DFT results

NbMo5 [C2/m], neutral Mo vacancy (site 3 of 3), 36-atom cell, Nb-rich / SG4 (remark: doubtful: it includes the strain energy of another functional's geometry) / formation enthalpy 3.89 eV
Al2 Ga1 N3 [I-4m2, no. 119], (100) face, 4.7 Å film / SevenNet-l3i5 (machine-learned potential) / surface energy per unit area 2.10 J/m^2
Al1 Ba1 Cu1 Si2 [I-4m2, no. 119] / r2SCAN+SOC / electronic DOS in a window of about ±0.4 eV centered on the Fermi energy 0.219 states/eV per atom
Bi1 Pd4 Pt1 [C2/m, no. 12] / DFT-PBEsol / wavenumber of the lowest-lying optical phonon at the Brillouin zone centre (negative if imaginary) 63.77 cm^-1
Au5 Ni1 [C2/m, no. 12], (100) face, 4.4 Å film / DFT-PBEsol (remark: doubtful: the cell's symmetry or starting geometry may have kept it from a lower structure) / surface energy per unit area 1.34 J/m^2
YAgSnTe3 [P21/m] / DFT (LDA) / direction-averaged hole mass mh (harmonic mean) 0.381 m₀
Ag1 Cr1 Sr1 Te3 [P2_1/m, no. 11], (010) face, 6.3 Å film / DFT-HSE06 / workfunction 4.40 eV
As2 Hf6 Mn1 [P-62m, no. 189] / DFT-r2SCAN / length of lattice vector a 7.370 Å / unit-cell parameter c 3.641 Å
Tl3NbO4 [Imm2], Pb substituting for Tl (3-fold site), 1 in 12 / DFT-HSE06 / theoretical max. energy gap near EF 3.193 eV / theoretical highest occupied to lowest unoccupied eigenvalue gap 0.000 eV
Al4 Cu1 Ni2 [R3m, no. 160], (11-20) face, 5.5 Å film / DFT-r2SCAN / average nearest-neighbour interatomic distance 2.379 Å / separation of the film's two opposite outermost atomic planes 4.349 Å / smallest interatomic separation 2.297 Å
Pb6 S1 Se3 Te2 [C2, no. 5] / PET-OMAD-S (machine-learned potential) / formation energy -0.46 eV per atom
B2 Ir2 La1 N1 [I4/mmm, no. 139], Rh_Ir center, 1 in 10 / DFT-r2SCAN / length of lattice vector a 3.896 Å / unit-cell parameter c 10.10 Å / average distance from the dopant site to its 4 nearest neighbors 2.227 Å / volume change per atom -0.173 %
Nb1 Pt2, slab model of the (110) surface, about 10 Å thick, with Ta for the outermost Nb / DFT (LDA) / workfunction 4.94 eV
In1 Pt1 Sr1 [Pnma, no. 62], (010) face, 4.5 Å film / DFT-PBEsol / surface energy per unit area 0.77 J/m^2
USbBi [P4/nmm], Pb substituting for Sb, 1 in 8 / DFT-PBEsol / length of lattice vector a 4.364 Å / unit-cell parameter c 8.619 Å / average distance from the dopant site to its 5 nearest neighbors 3.121 Å / volume change per atom 0.319 %
Ga2 S1 Se3 Zn1 [P1, no. 1], neutral V_Se center (site 1 of 3), 35-atom cell / DFT-r2SCAN / theoretical max. energy gap near EF 2.064 eV / theoretical highest occupied to lowest unoccupied eigenvalue gap 2.064 eV